First-principles data

Crystal & System & Functional & Remark & Removal energy (at the easiest site found, with any ligands taken from the surface) [eV] \\
\hline
Si(111), each top Si atom capped by one H, after adsorption of 3.5 H nm⁻² & removal of one surface atom as SiH3(g), in-plane supercell area: 1.15 nm2 & rev-vdW-DF2//r2SCAN+rVV10 & not checked against measurements; a rebuilt layer, which a real surface needn't reach; an upper bound & 3.06 \\
H-capped Ge(110) (H:Ge = 1:1 in the top layer) carrying 4.4 adsorbed O per nm² & removal of one surface atom as GeO(g), in-plane supercell area: 1.36 nm2 & RPBE//r2SCAN+rVV10 & not checked against measurements; an upper bound & 2.46 \\
H-capped 4H-SiC(000-1) with 12.2 H per nm² swapped for Br (one H on every top C before exchange) & removal of one surface atom as CBr4(g), in-plane supercell area: 0.98 nm2 & r2SCAN+rVV10 & not checked against measurements; a rebuilt layer, which a real surface needn't reach; an upper bound; on the hexagonally stacked one of this polytype's two terraces & 4.13 \\
Cl-substituted TiO2-terminated tetragonal SrTiO3(001), initially bare, with 2.5 O per nm² each swapped for 2 Cl & removal of one surface atom as TiCl4(g), in-plane supercell area: 1.21 nm2 & r2SCAN+rVV10 & not checked against measurements; an upper bound & 5.48 \\
originally bare ZrN(100) in which 9.5 N per nm² were replaced by 3 F apiece & removal of one surface atom as NF3(g), in-plane supercell area: 0.84 nm2 & RPBE//r2SCAN+rVV10 & not checked against measurements; a rebuilt layer, which a real surface needn't reach; an upper bound; its electronic state is in doubt & 15.01 \\